With r2SCAN, we obtain for the (11-20) surface of rhombohedral Hg3MgTe4 in R3m (4.6 Å film) a surface energy per unit area of 0.17 J/m². Calculations on neutral nitrogen on the carbon site (N_{C}) (site 4 of 6) in triclinic C6NNb2Ti5 in P1 (28-atom cell, from the pure elements) with PET-OMAD-S (machine-learned potential) yield an E_f of -1.87 eV. Calculations on an iron-for-molybdenum substitution (Fe_{Mo}) (site 2 of 2) in trigonal Mo2S8WZr in P3m1 (1 in 8) with rVV10 yield an electronic density of states near the Fermi level (within about 0.4 eV) of 0.227 states/eV per atom, a spin polarisation near the Fermi level of 21.63 %, a cell spin magnetic moment of 1.966 Bohr magnetons and a largest local magnetic moment (spin contribution) of 1.674 Bohr magnetons. Calculations on FrLi3S2 in P-3m1 with r2SCAN yield a volume per atom of 33.0 A^3/atom. With HSE06, we obtain for a (001)-oriented slab of Ag5Sc6Sn (about 7 Å thick ({110} on the underlying cubic axes)) a work function Φ of 3.70 eV. Calculations on orthorhombic BaNiSi in Cmce with BEEF-vdW yield an electronic density of states near the Fermi level (within about 0.4 eV) of 0.681 states/eV per atom. Calculations on the (100) surface of tetragonal Ag2Br2Cl3Cs3 in I4/mmm (10.2 Å film) with r2SCAN yield a valence band maximum below the vacuum level of 5.26 eV. Calculations on hexagonal AsNa3Sb2Sr3 in P-62m with PBEsol yield a volume per atom of 29.7 A^3/atom.